{"compound": "Sn₈AuAg", "space_group": "C222, no. 21", "method": "r2SCAN", "remark": "doubtful: the cell and its end members may not have kept one structure", "AuSn₄–AgSn₄ mixing energy (Ccce endmembers as reference) [meV atom⁻¹]": 1.682}